crystal & symmetry & system & method & remark & result \\
\hline
tetragonal CaGa2GePd & I4mm & - & MACE-MPA-0 (machine-learned potential) & - & bulk modulus 58 GPa \\
tetragonal NbSi2Ti2 & P4/mbm & Zr on the Ti site, 1/12 substitution & HSE06 & doubtful: it includes the strain energy of another functional's geometry & energy of substitution 0.01 eV \\
tetragonal AlFeGa & I4mm & neutral Al-on-Fe antisite, 27 atoms per supercell & PBEsol & - & maximum atom-resolved spin moment 0.294 μ_B \\
Li2AgMnCl6 & P1 & neutral Mn-on-Li antisite (site 2 of 2), 30-atom cell & r2SCAN & - & calculated widest band gap in the vicinity of the Fermi level 2.011 eV; calculated gap between the highest occupied and lowest unoccupied levels 0.000 eV \\
(010) orthorhombic BaITe surface & Immm & 13.0 Å thick layer & HSE12 & - & calculated direct band gap 2.499 eV \\
monoclinic BIn4Sb5 & Cm & Cd on the In site (site 1 of 2), 1/12 substitution & r2SCAN & - & energy of substitution 0.48 eV \\
(100) monoclinic Hf2N6YZr3 surface & C2/m & 20.6 Å thick layer & PBEsol & - & electronic density of states near the Fermi level (within about 0.2 eV) 0.305 states/eV per atom \\
Mn3Si & Fm-3m & Au substituting for Si, 1 in 8 & SevenNet-0 (machine-learned potential) & - & energy of substitution 2.49 eV \\
tetragonal uranium nitride chloride & P4/nmm & - & PBEsol+SOC & doubtful & electronic density of states near the Fermi level (within about 0.4 eV) 1.516 states/eV per atom \\
β-bismuth tantalate & - & Hf on the Bi site (site 2 of 2), 1/4 substitution & RS-DDH & - & calculated gap between the highest occupied and lowest unoccupied levels 0.000 eV; net magnetic moment of the simulation cell (spin only) 1 μ_B; maximum atom-resolved spin moment 0.325 μ_B \\
cubic MgRhRuSi & F-43m & - & SevenNet-l3i5 (machine-learned potential) & - & longitudinal wave velocity of the polycrystalline aggregate 5.684 km/s; S-wave velocity of the polycrystalline material 2.507 km/s; Debye temperature derived from elastic moduli 353.6 K \\
FeCoSi & P-62m & - & PET-OMat-S (machine-learned potential) & without LO-TO splitting & top zone-centre optical mode 488 cm-1 \\
(010) monoclinic ordered AlAs0.4Sb0.6 surface & Cm & 8.4 Å thick layer & rev-vdW-DF2 & doubtful: it includes the strain energy of another functional's geometry & surface energy σ 0.71 J/m² \\
orthorhombic AuCTi3 & Cmcm & neutral Au monovacancy, 30 atoms per supercell & r2SCAN & - & electronic density of states near the Fermi level (within about 0.4 eV) 0.724 states/eV per atom \\
cubic CuInMgPt & F-43m & Ni on the Cu site, 1/8 substitution & r2SCAN & - & energy of substitution -0.02 eV \\
monoclinic indium tantalate & - & Re on the Ta site, 1/4 substitution & PBEsol & - & net magnetic moment of the simulation cell (spin only) 2 μ_B; maximum atom-resolved spin moment 0.927 μ_B \\